Simulation summary

Calculations on phosphorus substituting for tellurium (P<sub>Te</sub>) (site 6 of 6) in trigonal ordered Hg<sub>0.5</sub>Zn<sub>0.5</sub>Te [#156] (16.7% P substitution) with DFT-LDA yield a computed HOMO-LUMO gap of 0.000 eV.